{"compound": "hexagonal Co6BGa2", "space_group": "#189", "system": "no spin", "method": "LDA", "remark": "doubtful: it includes the strain energy of another functional's geometry", "energy relative to the ferromagnetic start [meV per Co atom]": 27.31}
{"compound": "rhombohedral CoAg", "space_group": "#166", "system": "spins alternating (0001) planes", "method": "LDA", "remark": "doubtful: it includes the strain energy of another functional's geometry", "energy relative to the ferromagnetic start [meV per Co atom]": 35.71}
{"compound": "tetragonal Co8Al", "space_group": "#139", "system": "no spin", "method": "mBEEF", "remark": "doubtful: it includes the strain energy of another functional's geometry", "energy relative to the ferromagnetic start [meV per Co atom]": 436.4}
{"compound": "cubic WCo2", "space_group": "#227", "system": "no spin", "method": "TM", "remark": "doubtful: it includes the strain energy of another functional's geometry", "energy relative to the ferromagnetic start [meV per Co atom]": 1.94}
{"compound": "Hf2CoIn", "space_group": "P4/mmm", "system": "spins alternating (100) planes", "method": "HISS", "remark": "doubtful: it includes the strain energy of another functional's geometry", "energy relative to the ferromagnetic start [meV per Co atom]": 47.44}
{"compound": "orthorhombic La2Co4SiGeN2", "space_group": "#38", "system": "no spin", "method": "BEEF-vdW", "remark": "doubtful: it includes the strain energy of another functional's geometry", "energy relative to the ferromagnetic start [meV per Co atom]": 13.67}
{"compound": "trigonal Co5Ag3", "space_group": "#156", "system": "no spin", "method": "AM05", "remark": "doubtful: it includes the strain energy of another functional's geometry", "energy relative to the ferromagnetic start [meV per Co atom]": 262.2}
{"compound": "hexagonal Y3CoGaS7", "space_group": "#173", "system": "no spin", "method": "PBEsol", "energy relative to the ferromagnetic start [meV per Co atom]": 104.5}
{"compound": "monoclinic Co4Ge", "space_group": "#15", "system": "no spin", "method": "HSE06", "remark": "doubtful: it includes the strain energy of another functional's geometry", "energy relative to the ferromagnetic start [meV per Co atom]": 954.2}
{"compound": "rhombohedral BaCoC2O6", "space_group": "#166", "system": "no spin", "method": "AM05", "remark": "doubtful: it includes the strain energy of another functional's geometry", "energy relative to the ferromagnetic start [meV per Co atom]": 695.1}
{"compound": "WCo3", "space_group": "Pm-3n", "system": "spins alternating (111) planes", "method": "HSE06", "remark": "doubtful: it includes the strain energy of another functional's geometry", "energy relative to the ferromagnetic start [meV per Co atom]": 56.16}
{"compound": "rhombohedral Ag3Co3Al", "space_group": "#160", "system": "no spin", "method": "PBEsol", "remark": "doubtful", "energy relative to the ferromagnetic start [meV per Co atom]": 102.9}
{"compound": "monoclinic CoPtBr6", "space_group": "#12", "system": "spins alternating (001) planes", "method": "LDA", "remark": "doubtful: it includes the strain energy of another functional's geometry", "energy relative to the ferromagnetic start [meV per Co atom]": -3.36}
{"compound": "orthorhombic Co", "space_group": "#63", "system": "no spin", "method": "HSE06", "remark": "doubtful: it includes the strain energy of another functional's geometry", "energy relative to the ferromagnetic start [meV per Co atom]": 1299}
{"compound": "orthorhombic ScZr5Co6", "space_group": "#71", "system": "no spin", "method": "mBEEF", "remark": "doubtful: it includes the strain energy of another functional's geometry", "energy relative to the ferromagnetic start [meV per Co atom]": 388.7}
{"compound": "tetragonal WCo2Pt", "space_group": "#119", "system": "no spin", "method": "r²SCAN", "remark": "doubtful: it includes the strain energy of another functional's geometry", "energy relative to the ferromagnetic start [meV per Co atom]": 204.8}
{"compound": "WCoPt2", "space_group": "I4/mmm", "system": "spins alternating (001) planes", "method": "r²SCAN", "remark": "doubtful: it includes the strain energy of another functional's geometry", "energy relative to the ferromagnetic start [meV per Co atom]": 42.92}
{"compound": "tetragonal BaYCo2O5", "space_group": "#123", "system": "spins alternating (001) planes", "method": "r²SCAN", "remark": "doubtful", "energy relative to the ferromagnetic start [meV per Co atom]": -100.6}
{"compound": "tetragonal CoPt4", "space_group": "#139", "system": "spins alternating (001) planes", "method": "r²SCAN", "remark": "doubtful: it includes the strain energy of another functional's geometry", "energy relative to the ferromagnetic start [meV per Co atom]": -34.13}
{"compound": "rhombohedral CoGeO3", "space_group": "#155", "system": "no spin", "method": "BEEF-vdW", "remark": "doubtful: it includes the strain energy of another functional's geometry", "energy relative to the ferromagnetic start [meV per Co atom]": 608.5}
{"compound": "monoclinic CoPd2", "space_group": "#12", "system": "no spin", "method": "HSE12s", "remark": "doubtful: it includes the strain energy of another functional's geometry", "energy relative to the ferromagnetic start [meV per Co atom]": 3060}
{"compound": "Ca2CoTeO6", "space_group": "P21/c", "system": "no spin", "method": "N12", "remark": "doubtful: it includes the strain energy of another functional's geometry", "energy relative to the ferromagnetic start [meV per Co atom]": 219.9}
{"compound": "rhombohedral TaNb2Co8Al", "space_group": "#160", "system": "spins alternating (11-20) planes", "method": "WC", "remark": "doubtful: it includes the strain energy of another functional's geometry", "energy relative to the ferromagnetic start [meV per Co atom]": 0.14}
{"compound": "Sc3Co2Ga", "space_group": "P4/mmm", "system": "no spin", "method": "WC", "remark": "doubtful: it includes the strain energy of another functional's geometry", "energy relative to the ferromagnetic start [meV per Co atom]": 5.99}
{"compound": "MgLa2Co2", "space_group": "Cmmm", "system": "no spin", "method": "optB88-vdW", "remark": "doubtful: it includes the strain energy of another functional's geometry", "energy relative to the ferromagnetic start [meV per Co atom]": 14.55}
{"compound": "Sc5Co4Sb", "space_group": "P4/mmm", "system": "no spin", "method": "LDA", "remark": "doubtful: it includes the strain energy of another functional's geometry", "energy relative to the ferromagnetic start [meV per Co atom]": -1.37}
{"compound": "monoclinic RbKCo4Te4", "space_group": "#12", "system": "spins alternating (110) planes", "method": "r²SCAN", "remark": "doubtful: it includes the strain energy of another functional's geometry", "energy relative to the ferromagnetic start [meV per Co atom]": 51.38}
{"compound": "Co3Si", "space_group": "Pm-3m", "system": "spins alternating (111) planes", "method": "HSE06", "remark": "doubtful: it includes the strain energy of another functional's geometry", "energy relative to the ferromagnetic start [meV per Co atom]": 190.0}
{"compound": "ScCoC", "space_group": "P42/mmc", "system": "spins alternating (110) planes", "method": "r2SCAN+SOC", "remark": "doubtful: it includes the strain energy of another functional's geometry", "energy relative to the ferromagnetic start [meV per Co atom]": -39.62}
{"compound": "cubic Ba2CoPO6", "space_group": "#225", "system": "spins alternating (001) planes", "method": "r²SCAN", "remark": "doubtful: the reference from which the result counts may be unsound", "energy relative to the ferromagnetic start [meV per Co atom]": -551.9}
{"compound": "tetragonal NbAl2Co", "space_group": "#139", "system": "no spin", "method": "r²SCAN", "remark": "doubtful: it includes the strain energy of another functional's geometry", "energy relative to the ferromagnetic start [meV per Co atom]": 283.0}
{"compound": "cubic Ta3NbCo8Ga4", "space_group": "#221", "system": "spins alternating (110) planes", "method": "MS-B86bl", "remark": "doubtful: it includes the strain energy of another functional's geometry", "energy relative to the ferromagnetic start [meV per Co atom]": 164.3}